Crystal	System	Method	Remark	Result
H_i near the Al₂O₃/Al₀.₂₅Ga₀.₇₅N(0001) interface	0.9 Å into the Al0.25Ga0.75N from interface 2, the N face, (000-1), of Al0.25Ga0.75N against Al2O3, bonded to 1 N at charge +1, bonded to 2 Al at charge -1	hybrid DFT (HSE06)	one site in one model	net spin magnetic moment in charge state +1 0.00 μB; d(H–N), shortest bond of the H atom, q = +1 0.999 Å; IAO-based partial atomic charge on H at total charge +1 0.26 e
O_i near the a-HfO₂/a-In₃GaZn₂O₈ interface	0.8 Å into the amorphous HfO2 from interface 2, bonded to 3 Hf + 1 Zn at charge 0, bonded to 3 Hf + 1 Zn at charge -2	hybrid DFT (HSE06)	one site in one model	net spin magnetic moment in charge state 0 0.00 μB; d(O–Zn), shortest bond of the O atom, q = 0 1.975 Å; IAO-based partial atomic charge on O at total charge 0 -0.93 e
N on Si's site with added H near the interface of nitrided SiO2 on Si(001)	2.6 Å into the Si from interface 1	hybrid DFT (HSE06)	one site in one model	net spin magnetic moment in charge state -1 1 μB; largest atomic Hirshfeld spin population, on Si, charge state -1 0.37 μB
C vacancy (V_C) near the SiO₂/4H-SiC(112̄0) interface	0.7 Å into the 4H-SiC from interface 1, at a site bonded to 4 Si	hybrid DFT (HSE06)	one site in one model	net spin magnetic moment in charge state +1 1 μB; d(Si–Si), shortest across the vacancy in the +1 charge state 2.30 Å; largest atomic Hirshfeld spin population, on Si, charge state +1 0.59 μB